crystal	theory	remark	E_a from the adsorbed reactant [eV]
splitting of CCCCO* into co-products CCC* and CO* on the (10-11) face of ruthenium	optB88-vdW//rev-vdW-DF2	the same calculation in rev-vdW-DF2 missed its lab check	0.38